With DFT (PBEsol), we obtain for NbO6RuSr2 (I4/m) a formation energy of -2.56 eV/atom. Calculations on a sheet of As2S3 (-2% uniaxial strain in its plane, at right angles to a shortest lattice vector) with DFT (PBEsol) yield a calculated smallest direct gap of 2.202 eV. Calculations on Co6Fe7Ni (P2/m) (+1% isotropic strain within the (001) plane) with WC yield a calculated band gap of 0.00 eV. With DFT (PBE), we obtain for forsterite (magnesium orthosilicate) (at a pressure of 7.5 GPa) a hole mass (harmonic mean over directions) of 2.097 m_e.